Simulation summary

We ran r2SCAN on cubic Mg3Y2As4 (space group P-43m, cubic) and found that its hole conductivity effective mass (directional harmonic mean) is 0.518 m0. We ran PBE+D3 on cubic perovskite RbZnF3 (space group Pm-3m) (remark: doubtful) and found that its hole conductivity effective mass (directional harmonic mean) is 1.206 m0. When monoclinic InAlS3 (space group Cm, monoclinic) (-2% uniaxial strain parallel to [010]) is calculated with revPBE+D3(BJ) (remark: doubtful), the hole conductivity effective mass (directional harmonic mean) is 0.596 m0. When Se5Te (space group C2) is calculated with PBE+D3(BJ) (remark: doubtful: the gap is so narrow that the bands may be inverted), the hole conductivity effective mass (directional harmonic mean) is 0.172 m0. When cubic GaAs (space group F-43m, cubic) (constrained to the GaP lattice) is calculated with SCAN, the hole conductivity effective mass (directional harmonic mean) is 0.150 m0. In experiments on unstrained GaAs (zincblende, F-43m), the hole mass is 0.45 m_e. We ran r2SCAN+D3(BJ) on a sheet of In6Se5S (uniaxial Δa/a_0 = +2% at fixed transverse dimensions, with a the shortest lattice vector) (remark: doubtful) and found that its hole conductivity effective mass (directional harmonic mean) is 5.560 m0. When KO3Br (space group R3m) (+3% shear strain between [0001] and [11-20]) is calculated with r2SCAN, the hole conductivity effective mass (directional harmonic mean) is 1.432 m0, the strain energy per atom is 0.984 meV/atom and the shear stress component is 0.559 GPa. When tetragonal Ba2ZrSnO6 (space group P4/mmm, tetragonal) ((110)-plane biaxial strain: +3.6%, cell clamped out of plane) is calculated with PBEsol (remark: doubtful), the hole conductivity effective mass (directional harmonic mean) is 1.232 m0.